Simulation summary

We ran DFT-r2SCAN on SeSi (Cmc2_1) and found that its bulk modulus is 22 GPa.